Simulation summary

DFT-PBE gives rutile HfO₂(001) surface (slab thickness = 8.1 Å) an electron affinity χ of 2.10 eV. When HfO2 (phase not stated) is measured, the electron affinity is 2.7 eV.

MACE-MPA-0 (machine-learned potential) predicts that Al₂O₃(11-20) surface in R3m, #160 (slab thickness = 9.1 Å) has an E_surf of 1.38 J/m2. Measurements on Al2O3 (phase not stated) find a mean surface energy of 0.905 J/m² (polycrystal).